Simulation summary

PBEsol ΔSCF on r²SCAN geometries predicts that Nb on Hf's site next to Sn on Hf's site in monoclinic HfO2 in P21/c (charge +1, atom: Nb with 7 O at 1.93 to 2.27 Å, part of the defect) (remark: such values missed their lab check, which had only other elements) has a Nb 3d core-level binding energy shift relative to substitutional Nb on the Hf site in charge state +1 of -0.10 eV.